Computed values

## CdScSbS [R3m]
B3PW91 results
computed E$_g$ (direct): 1.618 eV

## Bi$_2$WO$_6$ [Aea2]
DFT-PBEsol results
computed E$_g$ (direct): 1.757 eV

## Bi$_2$InSbTe$_6$ [Pm]
DFT-HSE06 results
computed E$_g$ (direct): 1.091 eV

## CdHg3Zn4Te8 [P3m1]
DFT-HSE06 results
computed E$_g$ (direct): 0.795 eV

## C18H16N4O2 [P-1]
DD-RSH-CAM results
computed E$_g$ (direct): 3.702 eV

## ordered BeBr$_{1.5}$I$_{0.5}$ [Cm]
HSE06+D3 results
computed E$_g$ (direct): 6.194 eV

## CdSnO$_2$ [Pmm2]
HISS results
computed E$_g$ (direct): 1.501 eV
harmonic average of the effective mass of holes over crystal directions: 0.514 m₀

## Na2PtC6N6 [P-31m], +1.5% biaxial strain in the (0001) plane
DFT-HSE06 results
computed E$_g$ (direct): 7.273 eV
total energy per atom referenced to zero strain: 0.309 meV atom⁻¹
mean in-plane stress (negative in compression): 0.312 GPa

## BaSr3O3 [Imm2], +1% biaxial strain in the (001) plane
PBE0 results
computed E$_g$ (direct): 1.185 eV

## Hg$_2$Cd$_4$S$_3$Se$_3$ [P3m1], under 2 GPa pressure
DFT-HSE06 results
computed E$_g$ (direct): 1.035 eV

## Sr$_2$Zn$_2$As$_3$ [C2/m], under biaxial strain of -2.4% in the (001) plane
DFT-r2SCAN results
computed E$_g$ (direct): 0.226 eV

## ordered Ga$_{0.625}$Al$_{0.375}$P [Amm2], uniaxial ε_[001] = -3%, ε$_⊥$ = 0
DFT-HSE06 results
computed E$_g$ (direct): 2.009 eV
total energy per atom referenced to zero strain: 8.296 meV atom⁻¹
uniaxial tensile stress (negative in compression): -4.313 GPa

## C$_{22}$H$_{32}$Se$_4$ [P$\bar{1}$], lattice parameters set to C$_{22}$H$_{32}$S$_4$ values
PBEsol+D3(BJ) results
computed E$_g$ (direct): 1.431 eV

## Ta$_2$SnO$_6$ [C2/c]
DFT-HSE06 results
computed E$_g$ (direct): 3.017 eV

## chalcopyrite AgAlSe$_2$
HSEsol results
computed E$_g$ (direct): 2.131 eV
harmonic average of the effective mass of holes over crystal directions: 0.447 m₀
experiment: band gap 2.55 eV (chalcopyrite)

## Ba$_3$ZnAs$_2$O [P4/mmm], under 1 GPa pressure
DFT-HSE06 results
computed E$_g$ (direct): 1.060 eV
50th-percentile optical transition energy: 5.012 eV

## Ga$_4$AlInN$_6$ [R3]
r²SCAN+rVV10 results
computed E$_g$ (direct): 2.159 eV

## ordered Ga$_{0.75}$Al$_{0.25}$Se$_{0.625}$S$_{0.375}$ [P3m1], under biaxial strain of +3% in the (0001) plane
DD-RSH-CAM results
computed E$_g$ (direct): 1.976 eV

## ordered Ge$_{0.5}$Si$_{0.5}$O$_2$ [I4$_1$md], under biaxial strain of +3% in the (001) plane
r²SCAN0 results
computed E$_g$ (direct): 6.216 eV

## WO3 [Pbcn], -3% biaxial strain in the (001) plane
HSEsol results
computed E$_g$ (direct): 2.725 eV
experiment: unstrained WO3 (P21/c): smallest direct gap 3.5 eV (direct optical gap, photoelectrochemical)

## AgAlSiTe$_4$ [I$\bar{4}$]
DFT-r2SCAN results
computed E$_g$ (direct): 1.957 eV

## ordered Cs$_2$Cd$_{0.5}$Zn$_{0.5}$Ge [C2/m], under biaxial strain of +1.5% in the (001) plane
DFT-HSE06 results
computed E$_g$ (direct): 0.794 eV

## chalcopyrite CdSiAs2 [I-42d], +2% uniaxial strain along [001]
sX-LDA results
computed E$_g$ (direct): 1.128 eV
experiment: unstrained CdSiAs2 (chalcopyrite, I-42d): band gap 1.55 eV

## NaBrF$_6$ [R$\bar{3}$m]
AM05 results
computed E$_g$ (direct): 3.221 eV

## Al$_3$Ga$_3$S$_6$TeSe$_2$ [Cm], under biaxial strain of +1% in the (001) plane
DFT-HSE06 results
computed E$_g$ (direct): 1.718 eV
harmonic average of the effective mass of holes over crystal directions: 0.775 m₀
total energy per atom referenced to zero strain: 1.042 meV atom⁻¹
mean in-plane stress (negative in compression): 0.786 GPa

## K$_2$AgRhCl$_6$ [Fm$\bar{3}$m]
DFT-HSE06 results
computed E$_g$ (direct): 2.353 eV
harmonic average of the effective mass of holes over crystal directions: 2.540 m₀

## Cd$_5$Zn$_2$Se$_7$ [R3m]
AM05 results
computed E$_g$ (direct): 0.693 eV

## Mg$_3$Sn$_3$Se$_2$Te$_4$ [C2/m]
DFT-HSE06 results
computed E$_g$ (direct): 0.807 eV

## ordered MgS$_{0.5}$Se$_{0.25}$Te$_{0.25}$ [P3m1], +2% biaxial strain in (0001), no Poisson relaxation
HSE06@PBE results
computed E$_g$ (direct): 2.253 eV

## CaAg2GeS4 [I-42m], -1.5% uniaxial strain along [001]
MN12-SX results
computed E$_g$ (direct): 1.509 eV

## In$_3$ScO$_6$ [R$\bar{3}$]
WC results
computed E$_g$ (direct): 2.080 eV

## NaLiGeTeO$_6$ [R3], under biaxial strain of -2% in the (0001) plane
GLLB-SC results
computed E$_g$ (direct): 6.749 eV